DFT results

Q: What does SG4 give for V₅NbTa₈ (Pm) (-3% [100] uniaxial strain)?
A: The average DOS within approximately ±0.4 eV of the Fermi level is 1.450 states/eV per atom.

Q: What does optB86b-vdW give for Ni₂UB₂C (I4/mmm)?
A: The average DOS within approximately ±0.4 eV of the Fermi level is 1.029 states/eV per atom and the maximum atom-resolved spin moment is 1.156 Bohr magnetons.